First-principles data

Measurements on GeS2 (phase not stated) find a band gap of 3.4 eV. Within HSE06 hybrid DFT, germanium disulphide (I-42d) is found to have a calculated widest gap in the density of states around E_F of 3.726 eV and a calculated occupied-unoccupied gap of 3.726 eV. An I dopant on an As site (6-fold site) in BaAs₂O₆ (C2/c) (1 in 8) was studied in HSEsol, where its calculated widest gap in the density of states around E_F equals 3.996 eV and its calculated occupied-unoccupied gap equals 3.996 eV.